Simulation summary

crystal & space group & system & functional & remark & surface energy σ [J m⁻²] \\
\hline
TiRu5Si4 & P4/mmm & (110) surface, 6.2 Å film & MACE-MPA-0 (machine-learned potential) & - & 1.9 \\
YSc2N3 & P4/nmm & (100) surface, 8.2 Å film & PBEsol & - & 2.6 \\
monoclinic Cu2Ge3O8(100) slab & C2/m, monoclinic & 9.6 Å film & MACE-MPA-0 (machine-learned potential) & not the ground state & 0.4 \\
α-ZrSi & Pnma & (110) surface, 9.9 Å film & HSE03 & doubtful: it includes the strain energy of another functional's geometry & 1.9 \\
Y5AgIn4 & P4/mmm & (101) surface, 10.5 Å film & PET-MAD-S 1.6 (machine-learned potential) & - & 1.3 \\
cubic LaYRuPd(110) slab & F-43m, cubic & 9.9 Å film & r2SCAN+SOC & - & 1.0 \\
tetragonal Mg5ZnO6(110) slab & P-4m2, tetragonal & 7.9 Å film & HSEsol & doubtful: it includes the strain energy of another functional's geometry & 1.1 \\
orthorhombic Nb8Pd(001) slab & Fmmm, orthorhombic & 6.9 Å film & r2SCAN & - & 2.6 \\
rhombohedral Au2InSn(11-20) slab & R3m, rhombohedral & 5.9 Å film & HISS & doubtful: it includes the strain energy of another functional's geometry & 0.5 \\
monoclinic CoCr2Se4(110) slab & C2/m, monoclinic & 3.4 Å film & r2SCAN & - & 0.6 \\
tetragonal SrAg2GeSi(100) slab & I4mm, tetragonal & 4.4 Å film & r2SCAN+rVV10 & - & 1.2 \\
rhombohedral CaCuZnAl(11-20) slab & R3m, rhombohedral & 6.4 Å film & PBEsol & - & 1.1 \\
Mn6Co5Ni & Immm & (001) surface, 12.0 Å film & SevenNet-0 (machine-learned potential) & - & 1.3 \\
tetragonal TiRu2Ni3Al4(110) slab & P4mm, tetragonal & 8.4 Å film & BLYP & doubtful: it includes the strain energy of another functional's geometry & 1.2 \\
tetragonal Sc5Ag4In(110) slab & P4/mmm, tetragonal & 4.8 Å film & LDA & doubtful: it includes the strain energy of another functional's geometry & 1.3 \\
orthorhombic BaCu2HfSe4(001) slab & I222, orthorhombic & 12.7 Å film & MACE-MPA-0 (machine-learned potential) & - & 0.2 \\